DFT results

Formula	System	Theory	Remark	Result
(001)-oriented polar orthorhombic Hf<sub>0.5</sub>Zr<sub>0.5</sub>O<sub>2</sub> (space group Pca2_1) between short-circuited (110)-oriented platinum electrodes	8 cation planes thick, ordered alloy, fcc Pt strained to fit the film, abrupt single-domain model, polarization counted from cubic fluorite, polarized from bottom to top, with one O vacancy in the outermost layer at the top interface, one per 79 Å², neutral cell	PBEsol with a finer k-mesh on r²SCAN+rVV10 geometries	not checked against measurements; the electrode is strained by up to 5.7%; an electrode reconstructed; includes a change in the film far from the defect	vacancy formation energy (relative to O2 at 0 K, uncorrected) 2.73 eV
cyclo[C(CH2CH3)CH2CH2CHCH] adsorbed on Ni(111)	-	rev-vdW-DF2	this method missed its lab check	formation energy (against CH4(g) and H2(g)) 5.06 eV